Calculated properties

Q: What does r²SCAN+rVV10 give for ilmenite-type LiAsO3 (space group R-3)?
A: The net moment is 0.00 μB per atom.

Task: estimate the HSE06 result for LuS2 (space group P21/c, monoclinic).
Answer: volume 19.2 Å³ per atom

Q: What does HSE06 give for Zn2HfTiN4 (space group Pm)?
A: The volume is 11.4 Å³ per atom.

Q: What does r²SCANh give for BaThN2 (space group P63/mmc, hexagonal)?
A: The energy of formation is -1.44 eV per atom.